Calculated properties

SiH3SiH2SiH2 on the Ni-terminated (100) surface of δ-Ni2Si (axes b < a < c) bearing 13.4 Si atoms per nm², in-plane cell area 1.05 nm² by r2SCAN+rVV10//rev-vdW-DF2 (remark: the same calculation in rev-vdW-DF2 missed its lab check on clean surfaces; the surface itself rearranges) -> formation energy (against SiH4(g) and H2(g)) -1.33 eV
vacant Ge site near the interface between a SiO2 layer and the underlying Si0.5Ge0.5(001) held at the in-plane lattice constant of Si, 3.3 Å within the Si0.5Ge0.5 at interface 2, 2×Ge + 2×Si bonds at the site, E_F = VBM(Si0.5Ge0.5), referenced to Ge by DFT-r2SCAN (remark: one site in one model; not checked against measurements) -> formation energy (charge 0) 3.47 eV
Al(CH3)* on Al-terminated D0₂₃ (tI16) ZrAl3(110) by optB88-vdW//rev-vdW-DF2 (remark: the same calculation in rev-vdW-DF2 missed its lab check) -> formation energy (against Al(s), CH4(g) and H2(g)) 0.10 eV
Si/Ti-terminated C54-TiSi2(131) (axes a < b < c) with adsorbed cyclo[CH2CH2CH2CH2CH2CH] by RPBE//rev-vdW-DF2 (remark: the same calculation in rev-vdW-DF2 missed its lab check) -> formation energy (against CH4(g) and H2(g)) 5.33 eV